At the MACE-MPA-0 (machine-learned potential) level, Cs4Se2TeS3 (P1) shows a K0 of 12 GPa.